Calculated properties

1. B5 C1 Ga6 Nb12 [P-31m, No. 162]: optB88-vdW (remark: doubtful: it includes the strain energy of another functional's geometry) ΔH<sub>f</sub> -0.50 eV atom⁻¹
2. Bi1 In1 O3 [Pnma, No. 62]: PBEsol ΔH<sub>f</sub> -1.46 eV atom⁻¹